Computed values

Crystal	System	Functional	Remark	Lower-bound estimate of the decadic logarithm of the uptake-rate ratio of TiN(100) to Si₃N₄ at 350 °C	Upper-bound log10 uptake-rate ratio TiN(100)/Si₃N₄ at 350 °C
bare TiN(100) versus amorphous Si3N4 with 4.3 NH2 and 4.3 NH per nm²	initial uptake of RuO4 with no inhibitor, precursor at 10 Pa	transition-state theory on rev-vdW-DF2//r²SCAN+rVV10 (no better than guessing on published processes)	this method missed its lab check on sticking probabilities; first steps on ideal surfaces, not a film's selectivity; one patch of a glass that a learned potential made; the limits are for a further step that takes 1 s or no time; the slab has a lower form; this approach missed its lab check on selectivity; uptake on TiN(100) may be too high	7.8	10.1